| crystal | symmetry | case | functional | lattice constant a [Å] | lattice constant c [Å] | density [g/cm³] | mean distance to the nearest neighbour [Å] | shortest distance from Si to its first shell of neighbours [Å] | longest distance from Si to its first shell of neighbours [Å] |
|---|---|---|---|---|---|---|---|---|---|
| SiC2 | P-3m1 | -1% biaxial strain in the (0001) plane | DFT-PBEsol | 2.885 | 7.442 | 3.226 | 1.626 | 1.820 | 1.820 |